| compound | space group | case | method | remark | result |
|---|---|---|---|---|---|
| ZnTe | F-43m | in shear on (111) along [11-2], other stresses relaxed | r2SCAN | - | lowest Christoffel eigenvalue ρv² over all propagation directions at 52.5% shear strain 2.1 GPa |
| AlTi2N | No. 194 | MAX-phase structure, in shear on (10-10) along [-12-10], other stresses relaxed | r2SCAN | - | lowest Christoffel eigenvalue ρv² over all propagation directions at 24.5% shear strain 2.6 GPa |
| ZrO2 | No. 29 | polar orthorhombic structure, axes b < c < a, in shear on (001) along [100], other stresses relaxed | r2SCAN | - | lowest Christoffel eigenvalue ρv² over all propagation directions at 6.1% shear strain 32.1 GPa |
| TiAl | P4/mmm | L10 structure, in uniaxial strain normal to (110), lateral lattice held | r2SCAN | - | minimum eigenvalue of the acoustic tensor at 6% tensile strain 35.1 GPa; minimum eigenvalue of the acoustic tensor at 9% tensile strain 27.3 GPa |
| ZnSe | No. 216 | in shear on (111) along [1-10], other stresses relaxed | r2SCAN | - | lowest Christoffel eigenvalue ρv² over all propagation directions at 35% shear strain 3.2 GPa |
| IrSi | No. 62 | MnP-type structure, axes b < a < c, in shear on (001) along [010], other stresses relaxed | r2SCAN | - | lowest Christoffel eigenvalue ρv² over all propagation directions at 12.2% shear strain 5.1 GPa |
| Al2Pt | No. 225 | fluorite-type structure, under a constant hydrostatic tension of 2 GPa, in shear on (001) along [110], other stresses relaxed, stress and strain counted from the hydrostatic state | r2SCAN | past the first instability in r2SCAN | lowest Christoffel eigenvalue ρv² over all propagation directions at 14% shear strain 1.8 GPa; lowest Christoffel eigenvalue ρv² over all propagation directions at 17.5% shear strain -14.9 GPa; lowest Christoffel eigenvalue ρv² over all propagation directions at 28% shear strain -15.9 GPa; lowest Christoffel eigenvalue ρv² over all propagation directions at 42% shear strain -19.2 GPa |
| NbSi2 | No. 180 | C40 structure, in tension along [0001], other stresses relaxed | r2SCAN | past the first instability in r2SCAN | minimum eigenvalue of the acoustic tensor at 17.5% tensile strain 35.1 GPa |